{"compound": "orthorhombic NiF4", "space_group": "Cmce, No. 64", "method": "DFT-r2SCAN", "remark": "the magnetic order is undecided", "magnetic moment [Bohr magnetons per atom]": 0.0}
{"compound": "rhombohedral VWC2", "space_group": "R3m, No. 160", "method": "DFT-r2SCAN", "remark": "the magnetic order is undecided", "magnetic moment [Bohr magnetons per atom]": 0.0}
{"compound": "tetragonal Na2BeSnS4", "space_group": "I-42m, No. 121", "method": "r2SCAN+rVV10", "magnetic moment [Bohr magnetons per atom]": 0.0}
{"compound": "triclinic Tm4Y2S9", "space_group": "P-1, No. 2", "method": "DFT-r2SCAN", "remark": "4f moments left out", "magnetic moment [Bohr magnetons per atom]": 0.0}
{"compound": "monoclinic In(OH)3", "space_group": "Cc, No. 9", "method": "DFT-r2SCAN", "magnetic moment [Bohr magnetons per atom]": 0.0}
{"compound": "pyrargyrite Ag3SbS3", "space_group": "R3c", "method": "r2SCAN+rVV10", "magnetic moment [Bohr magnetons per atom]": 0.0}
{"compound": "triclinic Mn6V2O11", "space_group": "P-1, No. 2", "method": "r2SCAN+U", "magnetic moment [Bohr magnetons per atom]": 0.0}
{"compound": "triclinic LiVSb2O7", "space_group": "P-1, No. 2", "method": "r2SCAN+U", "magnetic moment [Bohr magnetons per atom]": 0.0}
{"compound": "orthorhombic CsAuTe", "space_group": "Cmcm, No. 63", "method": "DFT-r2SCAN", "magnetic moment [Bohr magnetons per atom]": 0.0}
{"compound": "KMn2AsS", "space_group": "I4mm", "method": "DFT-r2SCAN", "magnetic moment [Bohr magnetons per atom]": 0.0}
{"compound": "tavorite LiMn(PO4)(OH)", "method": "DFT-r2SCAN", "magnetic moment [Bohr magnetons per atom]": 0.0}
{"compound": "rhombohedral Zn2Ni3RuO8", "space_group": "R-3m, No. 166", "method": "DFT-r2SCAN", "magnetic moment [Bohr magnetons per atom]": 0.1}
{"compound": "monoclinic Cs2MgSiS4", "space_group": "C2, No. 5", "method": "DFT-PBE", "magnetic moment [Bohr magnetons per atom]": 0.0}
{"compound": "hexagonal Li4FePt5", "space_group": "P-6m2, No. 187", "method": "DFT-r2SCAN", "remark": "the magnetic order is undecided", "magnetic moment [Bohr magnetons per atom]": 0.0}
{"compound": "Ti4Nb13", "space_group": "I4/m", "method": "DFT-r2SCAN", "remark": "the magnetic order is undecided", "magnetic moment [Bohr magnetons per atom]": 0.1}
{"compound": "tetragonal NaPb2NbO5", "space_group": "P4mm, No. 99", "method": "vdW-DF-cx", "magnetic moment [Bohr magnetons per atom]": 0.0}